Simulation summary

[SevenNet-l3i5 (machine-learned potential)] Cs2Li2RhO4 (#71): E_form = -1.27 eV atom⁻¹
[vdW-DF-C09] Cu3AuSn6 (#166) (remark: doubtful: it includes the strain energy of another functional's geometry): E_form = 0.01 eV atom⁻¹
[r²SCAN] GeCl2F (#139): E_form = -1.27 eV atom⁻¹
[GGA-PBEsol] W5S6 (#163): E_form = -0.32 eV atom⁻¹
[DFT-LDA] Y4Pb3Si5 (C2) (remark: doubtful: it includes the strain energy of another functional's geometry): E_form = -0.35 eV atom⁻¹
[r²SCAN] Hf3Pd (#223): E_form = -0.26 eV atom⁻¹
[SevenNet-0 (machine-learned potential)] CdNi5 (#65): E_form = 0.10 eV atom⁻¹
[r²SCAN] BaSrLi2Sb2 (P-3m1): E_form = -1.15 eV atom⁻¹
[r²SCAN] BaYCu2Sn2 (#164): E_form = -0.60 eV atom⁻¹
[PBEsol+D3] LuCuHgAs2 (P3m1) (remark: doubtful: it includes the strain energy of another functional's geometry): E_form = -0.46 eV atom⁻¹
[HSE] Nb2NiAs (#11): E_form = -0.60 eV atom⁻¹
[GGA-PBEsol] SrCuBr4 (#140) (remark: doubtful): E_form = -1.29 eV atom⁻¹
[optB88-vdW] PtCuPS2 (Cmc21): E_form = -0.52 eV atom⁻¹
[r²SCAN] silver(II) sulfate (#82): E_form = -1.02 eV atom⁻¹
[GGA-PBEsol] Ni3Mo2Al (#123): E_form = -0.23 eV atom⁻¹
[DFT-LDA] CaSbNO2 (#140): E_form = -1.74 eV atom⁻¹
[DFT-LDA] AlB4P3As2 (R3m) (remark: doubtful: it includes the strain energy of another functional's geometry): E_form = -0.17 eV atom⁻¹
[PET-OMat-S (machine-learned potential)] ScAgTiSe4 (#74): E_form = -1.08 eV atom⁻¹
[r²SCAN] MgPtPd2 (#123): E_form = -0.52 eV atom⁻¹
[MACE-MPA-0 (machine-learned potential)] NbSn2S6 (C2/m) (remark: doubtful: it includes the strain energy of another functional's geometry): E_form = -0.53 eV atom⁻¹
[r²SCAN] CoNiP (#129): E_form = -0.45 eV atom⁻¹
[PBEsol+D3] Ba2BiSb3S8 (#8) (remark: doubtful: it includes the strain energy of another functional's geometry): E_form = -0.95 eV atom⁻¹
[WC] AgH2OCl (#51): E_form = -0.74 eV atom⁻¹
[GGA-PBEsol] Y2Cu2Cd (#71): E_form = -0.28 eV atom⁻¹
[GGA-PBEsol] Hg5BeSe5Te (Pmm2): E_form = -0.22 eV atom⁻¹
[r2SCAN+D3(BJ)] Nb3ReS8 (#187): E_form = -1.06 eV atom⁻¹
[optB86b-vdW] TaNb2Mo8 (#12) (remark: doubtful: it includes the strain energy of another functional's geometry): E_form = -0.11 eV atom⁻¹
[r²SCAN] Au3PSSe3 (#8): E_form = 0.00 eV atom⁻¹
[MS2] V3InN (#221) (remark: doubtful: it includes the strain energy of another functional's geometry): E_form = -0.49 eV atom⁻¹
[HSE] RhPtAgAl (#216): E_form = -0.33 eV atom⁻¹
[DFT-LDA] KNa2VSe4 (#121) (remark: doubtful: it includes the strain energy of another functional's geometry): E_form = -0.87 eV atom⁻¹
[r²SCAN] Ti2Mn2Ir2GaAl (P-4m2) (remark: doubtful): E_form = -0.66 eV atom⁻¹